Calculated properties

LDA predicts that orthorhombic Ag5Cu in Amm2 has a density of states within about 0.4 eV of the Fermi energy of 0.275 states/eV per atom. r2SCAN-L gives Sc(Sn)[0] in hexagonal Sc10Sn3Sb3 in P-62m (32-atom host supercell) a density of states within about 0.4 eV of the Fermi energy of 0.967 states/eV per atom. PBEsol gives hexagonal Mn6BGe2 in P-62m a density of states within about 0.4 eV of the Fermi energy of 0.886 states/eV per atom, a spin polarization P close to the Fermi level of 45.11 % and a highest spin moment of any atom of 2.399 μB. PBEsol gives Te(Ti) in orthorhombic CaTi2O4 in Cmcm (1/12 substitution) a density of states within about 0.4 eV of the Fermi energy of 0.372 states/eV per atom. HSE12 predicts that Zn(Pt)[0] (4-fold site) in tetragonal Pt7ZnSi2 in I4/mmm (30-atom host supercell) has a density of states within about 0.4 eV of the Fermi energy of 0.285 states/eV per atom. PBEsol predicts that Se substituting for As in La2AsSb in R-3m (1 in 7) (remark: doubtful: the average over energy may be far from the value at the Fermi level itself, and can even change the other way) has a density of states within about 0.4 eV of the Fermi energy of 0.195 states/eV per atom. PBEsol gives a neutral Mo-on-Ti antisite in TiMoSn in I4/mmm (30-atom cell) a density of states within about 0.4 eV of the Fermi energy of 0.798 states/eV per atom. SOGGA gives Mo(Rh)[0] (site 2 of 3) in orthorhombic Mo2IrRh5 in Amm2 (32-atom host supercell) a density of states within about 0.4 eV of the Fermi energy of 0.732 states/eV per atom. r2SCAN+D3(BJ) predicts that v(V)[0] (site 3 of 3) in hexagonal vanadium ditelluride in P-6m2 (36-atom host supercell) has a density of states within about 0.4 eV of the Fermi energy of 0.476 states/eV per atom, a spin polarization P close to the Fermi level of 59.26 %, a total spin moment per cell of 11.49 μB and a highest spin moment of any atom of 1.469 μB. HSE06 gives trigonal Ti2TaW2N5 in P3m1 a density of states within about 0.4 eV of the Fermi energy of 0.326 states/eV per atom. r2SCAN+rVV10 gives C(O) (3-fold site) in orthorhombic PdAgO3 in Cmmm (1/18 substitution) a density of states within about 0.4 eV of the Fermi energy of 0.336 states/eV per atom. rVV10 gives Sr substituting for Y in Y2ZrRh3 in P-3m1 (1 in 12) a density of states within about 0.4 eV of the Fermi energy of 0.616 states/eV per atom.